Calculated properties

zinc-blende GaAs in F-43m, Au on Ga's site, neutral, 2 unpaired electrons
functional: DFT (PBEsol)
remark: rough, as its electronic state depends on the k-points
Au-As bond length (4 nearest As atoms): 2.49 Å
radial force constant kr between Au and each of its 4 nearest As neighbours: 5.3 eV/Å²